PuAl (P4/mmm) was studied in DFT (r2SCAN), where its density of states N(E) averaged over approximately EF ± 0.4 eV equals 1.766 states/eV per atom, its spin polarization near the Fermi level equals 70.29 % and its maximum site-projected spin moment equals 5.196 μB.